With PBEsol, we obtain for Sn substituting for Al in GaAlP2 (space group P3m1) (1 in 9) a unit-cell parameter a of 3.881 Å, a unit-cell edge length c of 6.307 Å, an average distance from the dopant site to its 4 nearest neighbors of 2.527 Å and a relative change in mean atomic volume of 1.321 %. With r2SCAN, we obtain for Bi on the Mo site (Bi_Mo) in Chevrel-phase BaMo₆S₈ (16.7% Bi substitution) a unit-cell parameter a of 9.495 Å, a unit-cell edge length c of 12.62 Å, an average distance from the dopant site to its 9 nearest neighbors of 3.200 Å and a relative change in mean atomic volume of 12.24 %. With PBE, we obtain for ordered Cd₀.₈Hg₀.₂Te (space group Cm) a unit-cell parameter a of 8.118 Å, a lattice constant b of 4.687 Å and a unit-cell edge length c of 19.30 Å. Calculations on N on the Se site (N_Se) (site 4 of 5) in CdMgSe₅Zn₃ (space group R3m) (6.67% N substitution) with PBE yield a unit-cell parameter a of 4.084 Å, a unit-cell edge length c of 50.65 Å, an average distance from the dopant site to its 4 nearest neighbors of 2.003 Å and a relative change in mean atomic volume of -4.293 %. Calculations on H on the O site (H_O) (site 3 of 3) in niobium pentoxide (space group Pbam) (1/20 substitution) with PBEsol yield a unit-cell parameter a of 5.702 Å, a lattice constant b of 11.87 Å, a unit-cell edge length c of 3.547 Å, an average distance from the dopant site to its 2 nearest neighbors of 2.001 Å and a relative change in mean atomic volume of -0.250 %. With PBE+D3(BJ), we obtain for β-InSe (space group P63/mmc) a unit-cell parameter a of 4.039 Å, a unit-cell edge length c of 16.73 Å, a D_calc of 5.447 g/cc, an average distance from each atom to its closest neighbor of 2.663 Å and an average spacing between adjacent layers of 8.364 Å. Experiment gives it a = 4, c = 16.62 Å (β, exfoliated flakes, X-ray diffraction) and a density of 5.55 g/cm³ (hexagonal). With r2SCAN, we obtain for Zr on the Ta site (Zr_Ta) (3-fold site) in AlC₂Ta₃ (space group P6₃/mmc) (16.7% Zr substitution) a unit-cell parameter a of 3.138 Å, a unit-cell edge length c of 19.22 Å, an average distance from the dopant site to its 3 nearest neighbors of 2.250 Å and a relative change in mean atomic volume of 3.168 %. Calculations on N on the O site (N_O) in rutile-type ruthenium dioxide (1/16 substitution) with r2SCAN yield a unit-cell parameter a of 4.520 Å, a unit-cell edge length c of 3.072 Å, an average distance from the dopant site to its 3 nearest neighbors of 1.891 Å and a relative change in mean atomic volume of 0.347 %.